According to HSE, Zn substituting for Pt (next to 4 Mn and 8 Pt) in YMnPt6 (space group P4/mmm) (1 in 24) has an electronic DOS in a window of about ±0.4 eV centered on the Fermi energy of 0.488 states/eV per atom, a spin polarization ratio near the Fermi energy of -2.80 % and a maximum local spin moment of 4.420 μ_B.

According to OFR2, La₃Pd₄Zn₄ (space group C2/m) has an electronic DOS in a window of about ±0.4 eV centered on the Fermi energy of 0.551 states/eV per atom.

According to vdW-DF-cx, MoNb₅ (space group P4/mmm) has an electronic DOS in a window of about ±0.4 eV centered on the Fermi energy of 1.211 states/eV per atom.

At the r²SCAN+rVV10 level, Co₂Hf₅Pt (space group Fmmm) shows an electronic DOS in a window of about ±0.4 eV centered on the Fermi energy of 0.977 states/eV per atom.